We ran r²SCAN on tetragonal intermetallic SrNi4Sn6 (I-42m) and found that its formation energy from the elements is -0.22 eV/atom. We ran r²SCAN on hexagonal Zr5Ge3B (P6_3/mcm) and found that its abs(CQ) for B is 0.570 MHz and its highest NQR transition frequency for B is 0.285 MHz.